Calculated properties

A nitrogen–tin defect pair (N_i–Sn_Si) in diamond cubic Si (charge +1, Cs symmetry, local vibrational mode: the highest of 3) was studied in r²SCAN (remark: the structure may be metastable in r2SCAN), where its harmonic wavenumber equals 939 cm-1, its harmonic wavenumber (64-site cell, one k-point) equals 943 cm-1, its harmonic wavenumber (¹⁵N in place of ¹⁴N at the defect's N) equals 914 cm-1 and its harmonic wavenumber (³⁰Si in place of ²⁸Si at a Si 1.71 Å from the defect's N) equals 936 cm-1.

A sodium–boron defect pair (Na_i–B_Si) in alpha-quartz SiO2 (P3221) (charge +1, C1 symmetry, local vibrational mode: the highest of 4) was studied in HSE06 at r²SCAN's lattice (remark: its lab check passed, but had no case like this), where its harmonic wavenumber equals 1427 cm-1.

Within PBEsol, the band of the skeletal bend at Al bonded to four N (mixed with the antisymmetric Al-N stretch of N bonded to three Al and Si; skeletal bend at Si bonded to three C and N; the lower in wavenumber of 2 such; one mode per cell) at the reacting site after the step SiMe3(NMe2) → SiMe3* + NMe2* on bare AlN(10-10) (slab model with a cell area of 0.9 nm²) (remark: the product may have lower forms) is found to have a harmonic wavenumber of 591 cm-1.

Within ωB97X-D3(BJ), gaseous CuClBr (name: bromochlorocopper) is found to have a harmonic wavenumber (mode 1 of 4 in ascending order) of 22 cm-1, a harmonic wavenumber (mode 2 of 4 in ascending order) of 40 cm-1, a harmonic wavenumber (mode 3 of 4 in ascending order) of 276 cm-1 and a harmonic wavenumber (mode 4 of 4 in ascending order) of 471 cm-1.

Within PBEsol, the band of the in-plane vibration of H bonded to three Ru (the higher in wavenumber of 2 such; one mode per cell) at the reacting site before the step Et* + H* → C2H6 (earlier: C2H6 dissociates at a bond to H) on uncovered (0001) face of ruthenium (slab model with a cell area of 1.0 nm²) (remark: such values missed their lab check in r2SCAN+rVV10) is found to have a harmonic wavenumber of 917 cm-1.

A nitrogen–tantalum defect pair (N_i–Ta_Hf) in baddeleyite-type HfO2 (charge 0, at a 3-fold site of O, C1 symmetry, local vibrational mode: the only one, mainly a stretch of O-N) was studied in RPBE at r²SCAN's lattice (remark: its lab check passed, but had no case like this), where its harmonic wavenumber equals 890 cm-1.

A vacancy–silicon defect pair (VO–SiGa) in InGaZnO4 (P2/m) (Ga and Zn ordered in rows, charge +1, C1 but nearly Cs symmetry, local vibrational mode: the 2nd highest of 4, mainly a stretch of O-Si) was studied in RPBE at r²SCAN's lattice (remark: its lab check passed, but had no case like this), where its harmonic wavenumber equals 872 cm-1.

A gallium–carbon defect pair (GaAl–CO) in sapphire (Al2O3) (charge +2, C1 symmetry, local vibrational mode: the only one) was studied in r²SCAN (remark: its lab check passed, but had no case like this), where its harmonic wavenumber equals 936 cm-1, its harmonic wavenumber (¹³C in place of ¹²C at the defect's C) equals 911 cm-1 and its harmonic wavenumber (¹⁸O in place of ¹⁶O at an O 1.52 Å from the defect's C) equals 931 cm-1.

Within r²SCAN, a lithium–calcium defect pair (LiGa–CaGa) in wurtzite GaN (P63mc) (charge -2, Cs symmetry, local vibrational mode: the 3rd highest of 5 found about its light atoms, in a phonon gap) (remark: its lab check passed, but had no case like this; the defect has a further local mode, which wasn't calculated; further local modes may be missing) is found to have a harmonic wavenumber of 417 cm-1 and a harmonic wavenumber (⁶Li in place of ⁷Li at the defect's Li) of 424 cm-1.

Within rev-vdW-DF2, the band of the N-H stretch of hydrogen-bonded NH2 bonded to two Si (the lower in wavenumber of 2 such; one mode per cell) at the reacting site after the step N-H* + MoCl5 → N-MoCl4* + HCl on β-Si3N4(0001) with NH2 and NH coverages of 6.0 and 6.0 nm⁻² (slab model with a cell area of 1.5 nm²) (remark: such values missed their lab check in r2SCAN+rVV10; the product may have lower forms) is found to have a harmonic wavenumber of 2761 cm-1.

The band of the Hf-Cl stretch of Cl bonded to Hf (mixed with the motion of the slab's own bonds; 2 modes per cell) at the reacting site after the step Si-H* + HfCl4 → Si-HfCl3* + HCl on 4H-SiC(0001):H (1 H per top Si) (slab model with a cell area of 1.0 nm²) was studied in r²SCAN+rVV10 (remark: the product may have lower forms; less sure, as it couples to atoms that were held), where its harmonic wavenumber (intensity-weighted mean) equals 374 cm-1 and its harmonic wavenumber with D in place of H equals 373 cm-1.

The band of the Mo-O stretch of O bonded to Ge and Mo (mixed with the Ge-O stretch of O bonded to Ge and Mo; one mode per cell) at the reacting site after the step O-H* + MoO2Cl2 → O-MoO2Cl* + HCl on Ge(100)-(2×1), with one OH and one H on each dimer, and every OH on the same side of the row (1.3 nm² cell) was studied in PBEsol (remark: the product may have lower forms), where its harmonic wavenumber equals 750 cm-1.

A hydrogen–vacancy defect pair (H_i–V_Ga) in β-Ga2O3 (charge -2, at a 4-fold site of Ga, 4-fold site of Ga and a 4-fold site of Ga, C1 symmetry, local vibrational mode: the highest of 2, mainly a stretch of O-H) was studied in RPBE at r²SCAN's lattice, where its harmonic wavenumber equals 3522 cm-1.

Within r²SCAN+rVV10, the band of the rock of NH2 bonded to Si (mixed with the motion of the slab's own bonds; the higher in wavenumber of 2 such; one mode per cell) on amorphous Si2N2O at surface coverages of 1.7 nm⁻² for NH2, 3.4 nm⁻² for OH and 3.4 nm⁻² for NH (slab model with a cell area of 1.2 nm²) (remark: such values missed their lab check in r2SCAN+rVV10; one small patch, and a learned potential made the glass) is found to have a harmonic wavenumber of 892 cm-1.

C on O's site in bixbyite In2O3 (Ia-3) (charge +2, C1 symmetry, local vibrational mode: the 3rd highest of 3) was studied in r²SCAN (remark: its lab check passed, but had no case like this), where its harmonic wavenumber equals 841 cm-1 and its harmonic wavenumber (¹³C in place of ¹²C at the defect's C) equals 835 cm-1.

Within PBEsol at r²SCAN's lattice, Nb on Zr's site next to interstitial H in monoclinic ZrO2 (P21/c) (charge 0, C1 symmetry, local vibrational mode: the highest of 3, mainly a stretch of Nb-H) is found to have a harmonic wavenumber of 1773 cm-1.

Within ωB97X-D3(BJ), gaseous FeOCl⁺ (quintet, cation of: chlorooxoiron) is found to have a harmonic wavenumber (mode 1 of 3 in ascending order) of 208 cm-1, a harmonic wavenumber (mode 2 of 3 in ascending order) of 525 cm-1 and a harmonic wavenumber (mode 3 of 3 in ascending order) of 986 cm-1.

Within HSE06, a tantalum–oxygen defect pair (TaMo–OS) in 2H-MoS2 (2H polytype, at the measured lattice, charge -1, Cs symmetry, local vibrational mode: the 3rd highest of 3) (remark: may lie within the host's longitudinal optical band) is found to have a harmonic wavenumber of 494 cm-1.

gaseous MnF2⁻ (quintet, anion of: manganese difluoride) was studied in ωB97X-D3(BJ), where its harmonic wavenumber (mode 1 of 4 in ascending order) equals 120 cm-1, its harmonic wavenumber (mode 2 of 4 in ascending order) equals 120 cm-1, its harmonic wavenumber (mode 3 of 4 in ascending order) equals 488 cm-1 and its harmonic wavenumber (mode 4 of 4 in ascending order) equals 614 cm-1.